## tetragonal SiS$_{2}$, (110) slab, 9.7 Å thick film
HSEsol results
EA: 4.0 eV

## PbHgTe$_{2}$ (#160), isolated sheet, 3 monolayers
SCAN results
remark: doubtful
EA: 4.9 eV

## A-type Sc$_{2}$O$_{3}$, (0001) slab, 22.2 Å thick film
PBE results
EA: 3.2 eV

## Bi$_{3}$Sb$_{3}$Se$_{3}$Te$_{2}$S$_{4}$, isolated sheet
LDA results
EA: 5.2 eV

## InGaS2 (P3m1), sheet, 1 layer
r2SCAN results
remark: doubtful
EA: 4.4 eV

## Pb$_{3}$CdS$_{4}$ (#166), (11-20) slab, 8.2 Å thick film
PBEsol results
EA: 3.4 eV

## ordered Sb$_{2}$S$_{1.5}$Te$_{1.5}$ (#12), (010) slab, 6.1 Å thick film
PW91 results
EA: 4.4 eV

## zinc blende Si$_{0.5}$Ge$_{0.5}$ (#216), (110) slab, 9.8 Å slab, dangling bonds saturated with H
LDA results
EA: 3.3 eV

## KH (Fm-3m), (001) surface, 22.4 Å film
r2SCAN+D3(BJ) results
remark: doubtful: the cell, or its vacuum, may be too small for this result
EA: 0.4 eV

## HfSn$_{3}$Se$_{2}$S$_{6}$, isolated sheet
PBEsol results
EA: 5.8 eV

## LiBC$_{5}$ (#38), (010) slab, 11.5 Å thick film
PBE results
EA: 5.0 eV

## BaHgO$_{2}$ (#166), (11-20) slab, 8.4 Å thick film
PBE results
EA: 2.1 eV

## ordered Sn$_{0.25}$Si$_{0.75}$ (#156), (11-20) slab, 4.1 Å slab, dangling bonds saturated with H
PBE results
EA: 2.9 eV

## Ba2LaNbO6 (C2/m), (010) surface, 9.1 Å film
PBEsol results
EA: 2.9 eV

## Mo3Te2Se4, sheet
PBE0@PBE results
EA: 3.1 eV

## Na$_{2}$LiGa$_{3}$S$_{3}$Se$_{3}$ (#157), (10-10) slab, 5.6 Å thick film
PBE+D3(BJ) results
remark: doubtful: the cells may differ in a second way, such as a distortion that only some of them made, so their differences needn't come from the stated change
EA: 3.2 eV